According to rev-vdW-DF2, Co(0001) with adsorbed AlH (remark: this method missed its lab check) has a formation energy (against Al(s) and H2(g)) of -0.76 eV.
At the r2SCAN+rVV10 level, polar orthorhombic (Pca2_1) ZrO2, Gd on 3.12% of cation sites, Sc on 3.12% of cation sites, compensating O vacancies on 1.56% of O sites (stress-free, one quasi-random Zr30GdScO63 cell, uniform polarization reversal with the polar and spacer layers swapping roles) (remark: 4f levels left out) shows a volume per cation site (at the transition state) of 34.19 Å³ and a computed band gap (at the transition state) of 4.1 eV.
At the scalar-relativistic CCSD(T) level, a pair of neutral Li and Ar atoms in vacuum (lowest electronic state found, relative to the separate atoms) (remark: not checked against measurements) shows an interaction energy (2 Å apart) of 0.533 eV, an interaction energy (2.2 Å apart) of 0.306 eV, an interaction energy (2.4 Å apart) of 0.206 eV, an interaction energy (2.6 Å apart) of 0.153 eV, an interaction energy (2.8 Å apart) of 0.117 eV and an interaction energy (3 Å apart) of 0.088 eV.
At the a collision-limit estimate on ωB97M-V//PBE0-D3(BJ) with Lindemann falloff level, the gas-phase reaction Ni(Me-amd)2 → Ni(CH3NCNCH3)(Me-amd) + CH3 (Me-amd: N,N'-dimethylacetamidinate) (remark: not checked against measurements) shows a log10 of an upper bound on the rate constant in s⁻¹ (300 °C, in 100 Pa of N2) of -10.7.
According to DFT (r2SCAN), Sr on Zr's site in ZrO2 (Pca21) has a Bader charge of the Sr atom (defect charge 0) of 1.59 e and a Bader charge of the Sr atom (defect charge -2) of 1.58 e.
According to RPBE//PBE0-D3(BJ), the gas-phase reaction TaCl3 → TaCl2 + Cl (remark: a ground state's spin is unsure) has a reaction enthalpy at 298 K of 444.2 kJ/mol.
At the RPBE//rev-vdW-DF2 level, the reaction cyclo[CCH(O)CHCHCHCH]* → cyclo[CCCH(O)CHCHCH]* + H* on Ru(10-11) (remark: not checked against measurements) shows a reaction energy (each species adsorbed separately) of 0.00 eV.
At the PBEsol (partly with r2SCAN force constants) + T-matrix and Boltzmann transport level, C-site Ni in 4H-silicon carbide (4H polytype, quasi-cubic (k) C site, charge +2, Ni relaxed off the site, like an interstitial beside a vacancy, no free-carrier scattering, 1e20 defects/cm³) (remark: the same calculation in r2SCAN missed its lab check on dopants that give free carriers; from a small supercell, whose images affect the defect strongly) shows a mean phonon-defect scattering rate from the mass change alone (2 THz) of 0.26 ns⁻¹, a mean phonon-defect scattering rate from the mass change alone (3 THz) of 1.6 ns⁻¹, a mean phonon-defect scattering rate from the mass change alone (4 THz) of 6.9 ns⁻¹, a mean phonon-defect scattering rate from the mass change alone (6 THz) of 100 ns⁻¹, a mean phonon-defect scattering rate from the mass change alone (8 THz) of 93 ns⁻¹ and a mean phonon-defect scattering rate from the mass change alone (12 THz) of 50 ns⁻¹.